TiWC2 [R-3m] by r²SCAN => solar absorptance of a flat surface 40 %, plasmonic figure of merit −ε′/ε″ at 450 nm 0.00, optical reflectance for 450 nm light 38 %, 450 nm reflectivity contrast between light polarizations 2 points
KBaP [P63/mmc] by PBEsol, quasi-harmonic to first order => average linear thermal expansion coefficient at 300 K (PBEsol) 26.7 ×10⁻⁶ K⁻¹, thermodynamic Gruneisen parameter γth from PBEsol at T = 300 K 1.84, αV BT (300 K, PBEsol) 2.44 MPa/K
LiFeTi2O6 [R3] by r2SCAN+U => volume per atom 10.1 Å3/atom
SrAgH [Cmcm] by GGA-PBEsol => bulk resistivity at room temperature 42.6 μΩ-cm